Within LDA on r²SCAN+rVV10 geometries, Si in place of Hf paired with a vacancy of O at the 180° domain wall on (100) in polar orthorhombic (Pca21) Hf0.5Zr0.5O2 (with the tetragonal pattern reversed and the polar layers in register, cations ordered in planes that alternate along c, charge 0, defect at (0, 0, 0) and (0.25, -0.25, 0.25) of the non-polar parent's cell, 3-fold O site, one defect per 51 Å² of wall) (remark: not checked against measurements; the defect partly reverses its neighbours; the wall slides freely from some places) is found to have a trapping energy of the defect at the domain wall, positive if attractive of 0.290 eV. F in place of N at the 180° domain wall on (21-30) in wurtzite GaN (an IDB* with a kink every 2½ cells, whose step moves those kinks, charge +2, one defect per 87 Å² of wall) was studied in r²SCAN+rVV10 (remark: not checked against measurements; uncorrected for its images' field, which can attract the wall), where its trapping energy of the defect at the domain wall, positive if attractive equals 0.360 eV and its magnitude of the defect energy difference between the two domains equals 0.000 eV. Sc dopant on the Zn sublattice at the (21-30)-plane 180° domain wall in wurtzite ZnO (an IDB* broken by a kink at every 2.5 cells, which steps forward by shifting these kinks along, carrying one defect of charge +1 on every 89 Å² of wall) was studied in r²SCAN+rVV10 (remark: not checked against measurements; uncorrected for its images' field, which can attract the wall), where its trapping energy of the defect at the domain wall, positive if attractive equals 0.062 eV and its magnitude of the defect energy difference between the two domains equals 0.000 eV. Within HSE06 on r²SCAN+rVV10 geometries, Cr in place of Ga at the 180° domain wall on (10-10) in wurtzite GaN (the zigzag inversion boundary IDB*, charge 0, one defect per 99 Å² of wall) (remark: not checked against measurements) is found to have a trapping energy of the defect at the domain wall, positive if attractive of 0.269 eV and a magnitude of the defect energy difference between the two domains of 0.000 eV. Within LDA on r²SCAN+rVV10 geometries, B dopant on the Zn sublattice at the (21-30)-plane 180° domain wall in wurtzite ZnO (an IDB* broken by a kink at every 2.5 cells, which steps forward by shifting these kinks along, carrying one defect of charge +1 on every 89 Å² of wall) (remark: not checked against measurements; uncorrected for its images' field, which can attract the wall) is found to have a trapping energy of the defect at the domain wall, positive if attractive of 0.200 eV and a magnitude of the defect energy difference between the two domains of 0.000 eV.